Calculated properties

La2ZrSe5 (Pnma) by r²SCAN+rVV10 -> energy of formation -2.10 eV per atom
Y4As3Se (I4/mmm), (001) surface by DFT-r2SCAN -> surface energy 0.73 J/m²
TiZn₂GeN₄ (Pc) by DFT-r2SCAN -> electronic permittivity by r2SCAN 6.36
Be2(NH3)B2N2F4 (P3) by r²SCAN+rVV10 -> volume 10.4 Å³ per atom